DFT results

Within DFT (PBEsol), La5ThIn2 in I4/mmm is found to have a logarithmic average phonon frequency ω_log of 7.1 meV, a clean-limit London penetration depth of 84 nm, a superconducting coherence length in the clean limit of 14 nm, a relative spread of the superconducting gap Δk across the Fermi surface of 24 %, a λ⟨ω²⟩ of 99 meV² and a clean-limit depairing current density of 100 MA/cm².
Within r2SCAN meta-GGA, La2ThO5 in R-3m is found to have a ΔHf of -3.9 eV atom⁻¹.
SrBi2S4 in R-3m was studied in r2SCAN meta-GGA, where its electronic contribution to the dielectric constant equals 8.38.
CsSbB6O12 in R3 was studied in HSE06, on the structure from r2SCAN+rVV10, where its electronic contribution to the relative permittivity at the HSE06 level equals 2.38.
Within r2SCAN meta-GGA, La2Zn6Ge3 in P-62m is found to have a ΔHf of -0.5 eV atom⁻¹.
Within r2SCAN+rVV10, TlAsO3 in R-3 is found to have a magnetic moment per atom of 0.0 μB per atom.
Within HSE06 hybrid DFT, TiSiS4 in I-4 is found to have a calculated lowest direct bandgap of 2.53 eV.
KIBrCl in C2/m was studied in r2SCAN+rVV10, where its lowest Γ-point optical vibrational wavenumber equals 36 cm^-1 and its highest zone-centre phonon wavenumber with the longitudinal-optical (LO) correction equals 241 cm^-1.
Li2Pb2Te3 in R-3m was studied in r2SCAN meta-GGA, where its ΔHf equals -0.8 eV atom⁻¹.
YbNiPF in P4/nmm was studied in DFT (PBEsol), where its ρph(300 K) along the most conductive axis equals 22.19 μΩ·cm, its resistivity anisotropy ρ_max/ρ_min equals 23.19, its Ziman resistivity ρe-ph at T = 77 K equals 4.35 μΩ·cm, its phonon-limited temperature coefficient of resistivity α (300 K) equals 0.38 % per K, its Drude relaxation time at 300 K equals 14.1 fs and its plasma frequency (PBEsol) equals 3.26 eV.
Li2Ge2O5 in Ccc2 was studied in r2SCAN meta-GGA, where its total (electronic + ionic) dielectric constant equals 6.
LiBiS2 in R-3m was studied in r2SCAN meta-GGA, where its volumetric mass density equals 5.40 g/cm^3, its signed distance to the hull of all other phases (positive above) equals -5 meV/atom and its cohesive energy equals 3.29 eV atom⁻¹.